{"compound": "Y2Pd5SiGe", "space_group": "P4mm", "method": "DFT (PBEsol)", "mean atomic volume [Å3/atom]": 17.0}
{"compound": "hexagonal tungsten silicide", "space_group": "P6222", "system": "Sb replacing Si, 1-in-18 replacement", "method": "r²SCAN+D3(BJ)-ATM", "ΔE_sub [eV]": 3.57}
{"compound": "indium orthovanadate-V", "system": "Ga replacing vanadium, 1-in-4 replacement", "method": "r²SCAN+D3(BJ)", "total spin moment ms of the cell [μ_B]": 2, "largest single-site spin moment (m_max) [μ_B]": 0.737}
{"compound": "YC3O6H3", "space_group": "R3m", "system": "neutral C vacancy, 26-atom cell", "method": "DFT (PBEsol)", "total spin moment ms of the cell [μ_B]": 2, "largest single-site spin moment (m_max) [μ_B]": 1.127}
{"compound": "NiGa5", "space_group": "I4/mcm", "system": "Au replacing Ni, 1-in-4 replacement", "method": "DFT (PBEsol)", "remark": "doubtful", "near-Fermi-level density of states (DOS, window half-width ≈ 0.4 eV) [states/eV per atom]": 0.234}
{"compound": "lime (calcia)", "system": "Cd replacing Ca, 1-in-16 replacement", "method": "SevenNet-0 (machine-learned potential)", "ΔE_sub [eV]": 3.69}
{"compound": "Y2Sc3In3N8", "space_group": "C2/m", "method": "r²SCAN0", "calculated widest DOS gap near the Fermi level EF [eV]": 3.574, "calculated E_LUMO − E_HOMO [eV]": 3.574}
{"compound": "Y3ScO6", "space_group": "R-3", "system": "Mn replacing Y, 8.33% Mn substitution", "method": "DFT (r2SCAN)", "total spin moment ms of the cell [μ_B]": 4, "largest single-site spin moment (m_max) [μ_B]": 3.491}
{"compound": "Ba2TiSe4", "system": "(100) film, about 7 Å thick (on the ordered crystal's own axes), with Te for the outermost Se", "method": "DFT (PBEsol)", "average nearest-neighbour interatomic distance [angstrom]": 2.740, "z_max − z_min of the atomic positions [angstrom]": 6.605, "distance from a substituent to the closest unsubstituted atom of the slab [angstrom]": 2.622}
{"compound": "Ca2ScPd3As4", "space_group": "P-4m2", "system": "Zr replacing Sc, 1-in-4 replacement", "method": "hybrid DFT (HSE06)", "near-Fermi-level density of states (DOS, window half-width ≈ 0.4 eV) [states/eV per atom]": 0.274}
{"compound": "Cs2Ni3S4", "space_group": "Fmmm", "system": "(110) facet, slab thickness = 10.1 Å", "method": "hybrid DFT (HSE06)", "magnetic moment [Bohr magnetons per atom]": 0.11}
{"compound": "FeRu2B3", "space_group": "R32", "method": "hybrid DFT (HSE06)", "mean atomic volume [Å3/atom]": 9.3}
{"compound": "TiCuAl2", "space_group": "P1", "system": "neutral Cu vacancy, 36-atom cell", "method": "DFT (PBEsol)", "near-Fermi-level density of states (DOS, window half-width ≈ 0.4 eV) [states/eV per atom]": 0.669}
{"compound": "ScZrIrCo", "space_group": "F-43m", "method": "PBEsol+DMFT", "long-time d-shell moment in the paramagnet (maximum over sites) [μ_B]": 0.656, "largest instantaneous d-shell magnetic moment [μ_B]": 1.518, "quasiparticle mass renormalization": 1.875}
{"compound": "PtNiAl3", "space_group": "P3m1", "method": "r²SCAN+rVV10", "calculated Eg [eV]": 0.00}
{"compound": "Fe3PtNi2", "system": "film with its surfaces parallel to the (110) planes, about 7 Å thick, orientation given in the ordered crystal's axes, with manganese in place of the outermost iron", "method": "hybrid DFT (HSE06)", "magnetic moment [Bohr magnetons per atom]": 2.17}